First-principles data

[HSE06] In3B2PAs4(100) (Imm2, no. 44), slab thickness = 3.8 Å (remark: doubtful: it includes the strain energy of another functional's geometry): E_surf = 0.37 J/m2
[HSE06+BSE] ZrTiGe2O8 (I-4, no. 82): exciton binding energy (lowest direct state) = 0.649 eV, EX (lowest bright state) = 3.780 eV, refractive index n at 589 nm with electron-hole interaction = 2.372
[LDA+U] titanium orthosilicate(010) (Cmmm, no. 65), slab thickness = 12.6 Å: calculated electronic band gap = 1.49 eV
[PET-OMAD-S (machine-learned potential)] InAl3AsSb3 (Cm, no. 8): modulus of rigidity (Hill average) = 26.01 GPa, Hill Young's modulus EH = 66.67 GPa, ν_VRH = 0.282, calculated Vickers hardness (empirical relation) = 3.927 GPa, longitudinal acoustic velocity (polycrystalline average) = 4.308 km/s, vt (polycrystal) = 2.375 km/s
[PET-MAD-S 1.6 (machine-learned potential)] In4GaP3Sb2 (Imm2, no. 44): volume per atom = 28.0 A^3/atom
[HSE06] MgCd3ZnTe5 (R3m), (11-20) surface, 6.8 Å film: calculated lowest direct band-gap energy E_dir = 2.461 eV
[HSE06] BaLaF5 (C2/c, no. 15), Y_Ba defect, 1/6 substitution (remark: doubtful: it includes the strain energy of another functional's geometry): ΔE_sub = 3.19 eV
[PET-OMat-S (machine-learned potential)] BeZnSe2 (Pna2_1, no. 33), Cl_Se defect (site 1 of 2), 1/16 substitution: ΔE_sub = 0.59 eV
[MACE-MPA-0 (machine-learned potential)] CaPb2SnS4 (P2/m, no. 10): bulk elastic modulus = 53 GPa
[GGA-PBEsol] germanium oxide, (001)-oriented slab, approx. thickness 10 Å, Se instead of the outermost O: IP = 6.43 eV
[HSE06] SrW4O12 (Im-3m), neutral O vacancy, 34-atom cell (remark: doubtful): near-Fermi-level density of states (DOS, window half-width ≈ 0.4 eV) = 0.196 states/eV per atom
[SCAN+rVV10] SrPd5Bi2, (001)-oriented slab, ~12 Å thick, indexed on the ordered crystal's axes, outermost Bi replaced by Sb: near-Fermi-level density of states (DOS, window half-width ≈ 0.2 eV) = 0.720 states/eV per atom
[r²SCAN] In5P3Sb2 (C2), neutral Sb-on-P antisite (site 1 of 2), 30-atom cell, from the pure elements: formation enthalpy = 0.40 eV
[GGA-PBEsol] BeZn3Te4 (P-4m2), P substituting for Te (next to 2 Be and 2 Zn), 1 in 16: calculated maximum gap around the Fermi energy = 1.703 eV, calculated HOMO-LUMO energy gap ΔEHL = 0.000 eV
[GGA-PBEsol] Ca3PdGa3Ge2 (P-62m, no. 189): lowest Γ-point phonon frequency excluding acoustic modes (imaginary reported as negative) = 89.91 cm^-1
[rigid-ion Morse (force field)] MgZnO2 (Pmma), (100) surface, 6.4 Å film: E_surf = 1.06 J/m2